Ru (P63/mmc), randomly placed Zn atoms on Ru sites, 6.2 per 100 lattice sites
functional: DFT-PBEsol
typical distance from Zn to the nearest Zn: 3.56 Å
typical distance from Zn to the nearest Ru: 2.64 Å
typical distance from Ru to the nearest Ru: 2.60 Å